Calculated properties

GGA-PBEsol run on Sn2Ta2Se7S, ultrathin sheet finished: N(E) within ~0.4 eV of EF = 0.342 states/eV per atom, E_mix (reference: TaSnS4 and TaSnSe4 sheets of the same type) = -4.327 meV/atom
rev-vdW-DF2 run on trigonal MoTiS3Se (P3m1) finished: N(E) within ~0.4 eV of EF = 0.289 states/eV per atom